Calculated properties

[r²SCAN + SOC] AgIn3Se5 (P1) (remark: The undoped crystal's own electrons and holes change the coefficient by 10 μV/K or more up to 10¹⁸ per cm³ at 900 K, and the second set's often at heavier doping and lower temperature too. Those values hang on the gap, and on giving electrons and holes the same relaxation time. r2SCAN usually makes a gap too narrow. HSE06 gives these bands a gap of 1.28 eV): σ/τ at zero doping and T = 600 K = 0.00093 ×10¹⁸ per Ω m s, σ/τ at zero doping and T = 900 K = 0.030 ×10¹⁸ per Ω m s